Simulation summary

According to r2SCAN meta-GGA, monoclinic Sr2AgIn (#11) (remark: metallic, and in good metals electrons carry most of the heat) has a bulk over shear modulus of 3.39, a longitudinal sound speed of 2.77 km/s, a transverse sound speed of 1.28 km/s, a mean sound speed of 1.44 km/s, a Debye temperature of 132 K and a minimum lattice thermal conductivity of 0.28 W/(m K).

According to r2SCAN meta-GGA, rhombohedral MgTi3Ni4 (#166) (remark: metallic, and in good metals electrons carry most of the heat) has a bulk over shear modulus of 2.48, a longitudinal sound speed of 5.97 km/s, a transverse sound speed of 3.06 km/s, a mean sound speed of 3.43 km/s, a Debye temperature of 429 K and a minimum lattice thermal conductivity of 1.2 W/(m K).

According to r2SCAN+rVV10, Bi4GeTe6S (P-3m1) has a bulk over shear modulus of 1.57, a longitudinal sound speed of 2.85 km/s, a transverse sound speed of 1.67 km/s, a mean sound speed of 1.86 km/s, a Debye temperature of 174 K and a minimum lattice thermal conductivity of 0.34 W/(m K).

According to r2SCAN meta-GGA, tetragonal CrSnSeF2 (#123) (remark: metallic, and in good metals electrons carry most of the heat) has a bulk over shear modulus of 2.11, a longitudinal sound speed of 4.49 km/s, a transverse sound speed of 2.42 km/s, a mean sound speed of 2.70 km/s, a Debye temperature of 306 K and a minimum lattice thermal conductivity of 0.75 W/(m K).

According to r2SCAN+U, rhombohedral Mn(SO4)2 (#146) has a bulk over shear modulus of 1.34, a longitudinal sound speed of 5.70 km/s, a transverse sound speed of 3.49 km/s, a mean sound speed of 3.85 km/s, a Debye temperature of 499 K and a minimum lattice thermal conductivity of 1.3 W/(m K).

According to r2SCAN+rVV10, monoclinic La6IrSe3S2 (#12) (remark: metallic, and in good metals electrons carry most of the heat) has a bulk over shear modulus of 2.11, a longitudinal sound speed of 4.27 km/s, a transverse sound speed of 2.30 km/s, a mean sound speed of 2.57 km/s, a Debye temperature of 254 K and a minimum lattice thermal conductivity of 0.55 W/(m K).

At the r2SCAN meta-GGA level, tetragonal NiRh4Al5 (#123) (remark: metallic, and in good metals electrons carry most of the heat) shows a bulk over shear modulus of 2.00, a longitudinal sound speed of 6.67 km/s, a transverse sound speed of 3.66 km/s, a mean sound speed of 4.08 km/s, a Debye temperature of 517 K and a minimum lattice thermal conductivity of 1.4 W/(m K).

According to r2SCAN meta-GGA, orthorhombic Ru3PtGa4 (#47) (remark: metallic, and in good metals electrons carry most of the heat) has a bulk over shear modulus of 2.24, a longitudinal sound speed of 5.45 km/s, a transverse sound speed of 2.88 km/s, a mean sound speed of 3.22 km/s, a Debye temperature of 401 K and a minimum lattice thermal conductivity of 1.1 W/(m K).

According to r2SCAN+U, trigonal Sr3Mn2TiO9 (#164) has a bulk over shear modulus of 1.49, a longitudinal sound speed of 8.02 km/s, a transverse sound speed of 4.78 km/s, a mean sound speed of 5.29 km/s, a Debye temperature of 702 K and a minimum lattice thermal conductivity of 1.9 W/(m K).

At the r2SCAN meta-GGA level, ZnAl2O4 spinel (Fd-3m) shows a bulk over shear modulus of 1.93, a longitudinal sound speed of 8.82 km/s, a transverse sound speed of 4.88 km/s, a mean sound speed of 5.44 km/s, a Debye temperature of 766 K and a minimum lattice thermal conductivity of 2.3 W/(m K).

According to r2SCAN meta-GGA, tetragonal Ca2TaIr4Ge3 (#115) (remark: metallic, and in good metals electrons carry most of the heat) has a bulk over shear modulus of 2.75, a longitudinal sound speed of 4.40 km/s, a transverse sound speed of 2.18 km/s, a mean sound speed of 2.44 km/s, a Debye temperature of 276 K and a minimum lattice thermal conductivity of 0.70 W/(m K).

According to r2SCAN meta-GGA, hexagonal SrCa4Al5Sn (#187) (remark: metallic, and in good metals electrons carry most of the heat) has a bulk over shear modulus of 1.70, a longitudinal sound speed of 5.17 km/s, a transverse sound speed of 2.97 km/s, a mean sound speed of 3.30 km/s, a Debye temperature of 331 K and a minimum lattice thermal conductivity of 0.70 W/(m K).

According to r2SCAN meta-GGA, trigonal LaZrNi2P2 (#164) (remark: metallic, and in good metals electrons carry most of the heat) has a bulk over shear modulus of 1.95, a longitudinal sound speed of 6.02 km/s, a transverse sound speed of 3.32 km/s, a mean sound speed of 3.70 km/s, a Debye temperature of 429 K and a minimum lattice thermal conductivity of 1.1 W/(m K).

According to r2SCAN meta-GGA, Nd2Re3B6 (C2/c) (remark: metallic, and in good metals electrons carry most of the heat) has a bulk over shear modulus of 1.75, a longitudinal sound speed of 5.99 km/s, a transverse sound speed of 3.41 km/s, a mean sound speed of 3.79 km/s, a Debye temperature of 487 K and a minimum lattice thermal conductivity of 1.3 W/(m K).

According to r2SCAN meta-GGA, tetragonal CeCo2Ge2 (#139) (remark: metallic, and in good metals electrons carry most of the heat) has a bulk over shear modulus of 1.71, a longitudinal sound speed of 4.94 km/s, a transverse sound speed of 2.83 km/s, a mean sound speed of 3.14 km/s, a Debye temperature of 367 K and a minimum lattice thermal conductivity of 0.91 W/(m K).

According to r2SCAN meta-GGA, hexagonal Nb4AlC2S (#187) (remark: metallic, and in good metals electrons carry most of the heat) has a bulk over shear modulus of 1.60, a longitudinal sound speed of 7.22 km/s, a transverse sound speed of 4.22 km/s, a mean sound speed of 4.68 km/s, a Debye temperature of 575 K and a minimum lattice thermal conductivity of 1.5 W/(m K).

According to r2SCAN+rVV10, tetragonal YMgSb (#139) (remark: metallic, and in good metals electrons carry most of the heat) has a bulk over shear modulus of 1.70, a longitudinal sound speed of 4.78 km/s, a transverse sound speed of 2.75 km/s, a mean sound speed of 3.05 km/s, a Debye temperature of 311 K and a minimum lattice thermal conductivity of 0.67 W/(m K).

According to r2SCAN meta-GGA, hexagonal Zr3NiRh2Ga3 (#189) (remark: metallic, and in good metals electrons carry most of the heat) has a bulk over shear modulus of 2.54, a longitudinal sound speed of 5.39 km/s, a transverse sound speed of 2.74 km/s, a mean sound speed of 3.07 km/s, a Debye temperature of 359 K and a minimum lattice thermal conductivity of 0.93 W/(m K).

At the r2SCAN meta-GGA level, orthorhombic RhF3 (#62) shows a bulk over shear modulus of 1.95, a longitudinal sound speed of 4.50 km/s, a transverse sound speed of 2.48 km/s, a mean sound speed of 2.77 km/s, a Debye temperature of 359 K and a minimum lattice thermal conductivity of 1.0 W/(m K).

At the r2SCAN meta-GGA level, tetragonal Sr2MgZn4Ge3 (#115) (remark: metallic, and in good metals electrons carry most of the heat) shows a bulk over shear modulus of 1.44, a longitudinal sound speed of 4.58 km/s, a transverse sound speed of 2.75 km/s, a mean sound speed of 3.04 km/s, a Debye temperature of 331 K and a minimum lattice thermal conductivity of 0.75 W/(m K).

At the r2SCAN meta-GGA level, triclinic LaCuW2O8 (#2) shows a bulk over shear modulus of 2.46, a longitudinal sound speed of 4.53 km/s, a transverse sound speed of 2.33 km/s, a mean sound speed of 2.60 km/s, a Debye temperature of 325 K and a minimum lattice thermal conductivity of 0.90 W/(m K).

According to r2SCAN meta-GGA, monoclinic Sr2Al2SiO7 (#4) has a bulk over shear modulus of 1.87, a longitudinal sound speed of 6.92 km/s, a transverse sound speed of 3.87 km/s, a mean sound speed of 4.30 km/s, a Debye temperature of 538 K and a minimum lattice thermal conductivity of 1.4 W/(m K).

According to r2SCAN+rVV10, triclinic (H6IO6)(HSO4) (#2) has a bulk over shear modulus of 1.62, a longitudinal sound speed of 3.13 km/s, a transverse sound speed of 1.82 km/s, a mean sound speed of 2.02 km/s, a Debye temperature of 281 K and a minimum lattice thermal conductivity of 0.82 W/(m K).

At the r2SCAN meta-GGA level, scheelite-type BaWO4 (I41/a) shows a bulk over shear modulus of 2.41, a longitudinal sound speed of 3.94 km/s, a transverse sound speed of 2.04 km/s, a mean sound speed of 2.28 km/s, a Debye temperature of 265 K and a minimum lattice thermal conductivity of 0.68 W/(m K).

At the r2SCAN meta-GGA level, Y2NiIrZn (Imm2) (remark: metallic, and in good metals electrons carry most of the heat) shows a bulk over shear modulus of 3.15, a longitudinal sound speed of 4.30 km/s, a transverse sound speed of 2.03 km/s, a mean sound speed of 2.29 km/s, a Debye temperature of 254 K and a minimum lattice thermal conductivity of 0.65 W/(m K).

According to r2SCAN meta-GGA, tetragonal MgRh4Zn2Ga (#123) (remark: metallic, and in good metals electrons carry most of the heat) has a bulk over shear modulus of 2.05, a longitudinal sound speed of 5.52 km/s, a transverse sound speed of 3.00 km/s, a mean sound speed of 3.35 km/s, a Debye temperature of 417 K and a minimum lattice thermal conductivity of 1.1 W/(m K).

At the r2SCAN meta-GGA level, AuCrSe2 (R-3m) shows a bulk over shear modulus of 2.95, a longitudinal sound speed of 3.69 km/s, a transverse sound speed of 1.78 km/s, a mean sound speed of 2.00 km/s, a Debye temperature of 211 K and a minimum lattice thermal conductivity of 0.51 W/(m K).

According to r2SCAN meta-GGA, hexagonal La3NiInS7 (#173) has a bulk over shear modulus of 2.00, a longitudinal sound speed of 4.40 km/s, a transverse sound speed of 2.41 km/s, a mean sound speed of 2.69 km/s, a Debye temperature of 279 K and a minimum lattice thermal conductivity of 0.62 W/(m K).

At the r2SCAN meta-GGA level, orthorhombic TaPdPt (#40) (remark: metallic, and in good metals electrons carry most of the heat) shows a bulk over shear modulus of 3.20, a longitudinal sound speed of 4.52 km/s, a transverse sound speed of 2.12 km/s, a mean sound speed of 2.39 km/s, a Debye temperature of 283 K and a minimum lattice thermal conductivity of 0.77 W/(m K).

According to r2SCAN meta-GGA, monoclinic La4PdGa (#15) (remark: metallic, and in good metals electrons carry most of the heat) has a bulk over shear modulus of 2.07, a longitudinal sound speed of 2.68 km/s, a transverse sound speed of 1.45 km/s, a mean sound speed of 1.62 km/s, a Debye temperature of 157 K and a minimum lattice thermal conductivity of 0.33 W/(m K).

At the r2SCAN meta-GGA level, Au2AgAl (P4/mmm) (remark: metallic, and in good metals electrons carry most of the heat) shows a bulk over shear modulus of 4.35, a longitudinal sound speed of 3.60 km/s, a transverse sound speed of 1.51 km/s, a mean sound speed of 1.71 km/s, a Debye temperature of 199 K and a minimum lattice thermal conductivity of 0.57 W/(m K).

According to r2SCAN meta-GGA, La2AuO4 (Cmce) (remark: metallic, and in good metals electrons carry most of the heat) has a bulk over shear modulus of 4.52, a longitudinal sound speed of 4.43 km/s, a transverse sound speed of 1.83 km/s, a mean sound speed of 2.07 km/s, a Debye temperature of 246 K and a minimum lattice thermal conductivity of 0.72 W/(m K).